Formula & Space group & Case & Functional & Remark & Result & lab value \\
\hline
Cs₂CuS₂H & No. 12 & - & r2SCAN+rVV10 & - & density 3.91 g/cm³; energy above competing phases 17 meV/atom; cohesive energy 3.28 eV/atom & - \\
beryllium-doped GaAs with a dopant concentration of 10^19.3 cm⁻³, annealed at 550 °C after growth at 1000 °C, an anion share of 0.45 and a hydrogen partial pressure of 10^−1 bar & - & - & our DFT code (r2SCAN) & - & log10 of the holes per cm³ 19.30; log10 of the solubility per cm³ 20.71; supersaturation -0.819 eV & - \\
rock-salt calcia & - & - & r2SCAN+rVV10 & - & magnetic moment 0.00 μB per atom & - \\
beta-tin(II) selenide & - & - & r2SCAN+rVV10 & - & formation energy -0.46 eV per atom & formation enthalpy = -94.5 kJ/mol, or -0.49 eV/atom (β, 298 K) \\
arsenic-doped ZnTe with a dopant concentration of 10^20.15 cm⁻³, annealed at 450 °C after growth at 1000 °C, an anion share of 0.2 and a hydrogen partial pressure of 10^−1 bar & - & - & VASP (PBEsol) & - & log10 of the holes per cm³ 20.15; log10 of the solubility per cm³ 20.49; supersaturation -0.212 eV & - \\
NdMgSnSb & P4/nmm & - & r²SCAN & - & formation energy -0.74 eV per atom & - \\
Si: silicon with 1 Pd and 2 H added, and 1 Si removed, in charge state −1, structure c0b74b & - & - & r²SCAN & - & energy from the start -2.36 eV & - \\
Ta3BS & Cmcm & - & r2SCAN+rVV10 & - & magnetic moment 0.00 μB per atom & - \\
Dy5Pd2Cd & I4/mcm & interstitial H & r²SCAN & 4f moments left out & binding energy of one added H atom 1.22 eV; volume that one added H atom takes up 0.2 Å³; change of the cell's net moment with one H atom added -1.15 μB & - \\
quartz-type germanium oxide & - & - & HSE06 & - & calculated least direct gap 5.53 eV; calculated band gap with spin-orbit coupling 5.48 eV & band gap = 6.6 eV (hexagonal, quartz type) \\
ThAc₂N₂ & No. 164 & no spin & r²SCAN & - & formation energy -1.15 eV per atom & - \\
LiYGa4 & P-6m2 & - & PBE & - & magnetic moment 0.00 μB per atom & - \\